First-principles data

We ran PW6B95-D3(BJ)//ωB97X-D3(BJ) on MoOF4 + HI → MoOF3I + HF (gas-phase protonolysis) (remark: the same calculation in ωB97M-V missed its lab check on transition metals' reaction enthalpies) and found that its ΔH_rxn at 298 K is 16.6 kJ mol⁻¹.
We ran HSE06 ΔSCF on r²SCAN+rVV10 geometries on a surface O atom (bonded to 3 Al, and to In of the adsorbate; 1.8 Å below the adsorbate-free surface's top heavy atom) beside intact adsorbed InCl3 on a-Al2O3 with OH coverage of 7.2 nm⁻² (at a coverage of 0.90/nm²) (remark: its lab check passed, but had no case like this; one small patch, and a learned potential made the glass; the surface is metastable, as it has a lower form; a bond of the surface opens) and found that its O 1s XPS binding energy referred to the vacuum level of the surface before adsorption and calibrated to a single measured peak is 535.91 eV and its O 1s binding energy shift relative to the substrate peak is -0.09 eV.
When a freestanding Hf0.5Zr0.5O2 membrane with (-111) faces and 5 cation layers, derived from the monoclinic P21/c polymorph (alternating Hf and Zr planes, in-plane lattice parameters relaxed, as-cut areas used, clean surfaces) is calculated with LDA on r²SCAN+rVV10 geometries (remark: not checked against measurements), the surface energy γ (mean of both faces) is 1.26 J/m^2, the energy with respect to the bulk monoclinic (P21/c) phase is 345.2 meV per cation and the magnitude of the vacuum-level offset between the two faces is 0.02 eV.
When the reaction HfCl4 → HfCl3* + Cl* at a full inhibitor layer of CF3COOH (bound by CF3COOH → C2O2F3* + ½ H2; 6.3 per nm²) on bare Ru(0001) (1.57 nm² cell, gas at 10 Pa) is calculated with transition-state theory on optB88-vdW//r²SCAN+rVV10 (remark: not checked against measurements; the inhibitors move aside, over an unknown barrier; with estimated vibrations), the common logarithm of the net per-site reaction rate in s⁻¹ at 150 °C, competition from other reactions ignored is -25.4, the common logarithm of the net per-site reaction rate in s⁻¹ at 250 °C, competition from other reactions ignored is -20.7 and the common logarithm of the net per-site reaction rate in s⁻¹ at 350 °C, competition from other reactions ignored is -17.4.
When Si replacing Ga in alpha-Ga2O3 in R-3c, rhombohedral (q = +1) is calculated with HSE06 (partly with r²SCAN force constants) + T-matrix (remark: not checked against measurements; the defect's scattering is probably a little low; a weak resonance can come from the cell's size), the phonon frequency at the scattering resonance is 3.3 THz.
We ran rev-vdW-DF2 on an adlayer of atomic Cl on Si-terminated MnP-type RhSi(011) (axes b < a < c) (slab area 1.58 × 10⁻¹⁴ cm² per cell) and found that its WF at 5.1 per nm² is 5.99 eV, its Δq_Bader per adsorbate (mean, negative for electron gain) at 5.1 nm⁻² is -0.70 e, its WF at 6.3 per nm² is 6.02 eV, its Δq_Bader per adsorbate (mean, negative for electron gain) at 6.3 nm⁻² is -0.63 e, its WF at 7.6 per nm² is 6.03 eV and its Δq_Bader per adsorbate (mean, negative for electron gain) at 7.6 nm⁻² is -0.58 e.
When a layer of CN adsorbed on the nickel/silicon-terminated (010) face of NiSi (indexed with b < a < c) (slab area 1.16 × 10⁻¹⁴ cm² per cell) is calculated with RPBE//rev-vdW-DF2 (remark: not checked against measurements), the Ē_f per adsorbate (θ = 0.9 nm⁻², zero of energy: CH4(g), NH3(g), H2(g)) is 2.62 eV, the Ē_f per adsorbate (θ = 5.2 nm⁻², zero of energy: CH4(g), NH3(g), H2(g)) is 2.74 eV, the Ē_f per adsorbate (θ = 6.9 nm⁻², zero of energy: CH4(g), NH3(g), H2(g)) is 2.95 eV and the Ē_f per adsorbate (θ = 7.8 nm⁻², zero of energy: CH4(g), NH3(g), H2(g)) is 3.08 eV.
We ran rev-vdW-DF2 on r²SCAN+rVV10 geometries on one HCl molecule on free-standing graphene with a six-atom hole (one ring) whose 6 rim atoms are replaced by O (remark: r2SCAN+rVV10 missed its lab check on the few such cases measured; partly strain, at r2SCAN+rVV10's lattice constant) and found that its potential energy at the permeation saddle point relative to infinite gas–sheet separation is 0.55 eV and its activation energy for permeation from the physisorbed state is 0.82 eV.
We ran LAK on r²SCAN geometries on an O atom (bonded to 2 In, 1 Ga and 1 Zn; 3.89 Å from the defect) at an O vacancy (charge 0; the missing O was bonded to 1 In and 3 Zn; nearest metals In at 1.6 Å, Zn at 1.8 Å, Zn at 2.2 Å, Zn at 2.6 Å and In at 3.2 Å) in a-InGaZnO4 (remark: such values missed their lab check; a learned potential made the glass) and found that its ¹⁷O QCC (C_Q) is 1.57 MHz.
We ran transition-state theory on r²SCAN+rVV10 on an individual iridium atom adsorbed on the (110) surface of molybdenum under an equibiaxial compressive strain of 3% (remark: not checked against measurements) and found that its jump rate per path along the easiest diffusion direction at 25 °C is 0.010 s⁻¹, its jump rate per path along the easiest diffusion direction at 100 °C is 7.2 s⁻¹, its jump rate per path along the easiest diffusion direction at 250 °C is 13000 s⁻¹ and its jump rate per path along the easiest diffusion direction at 400 °C is 790000 s⁻¹.
When an O atom (bonded to 3 In at 2.07 to 2.13 Å) (the lower in coupling of 2 such) in a-In2O3 (non-defective cell, melt-quench realization 2) is calculated with r2SCAN meta-GGA (remark: such values missed their lab check; a learned potential made the glass), the ¹⁷O QCC (C_Q) is 4.73 MHz and the quadrupolar asymmetry parameter η_Q is 0.20.
When a freestanding HfO2 membrane with (110) faces and 8 cation layers, derived from the monoclinic P21/c polymorph (no adsorbates) is calculated with HSE06 on r²SCAN+rVV10 geometries (remark: not checked against measurements), the surface energy γ (mean of both faces) is 1.51 J/m^2, the energy with respect to the bulk monoclinic (P21/c) phase is 446.1 meV per cation and the magnitude of the vacuum-level offset between the two faces is 0.00 eV.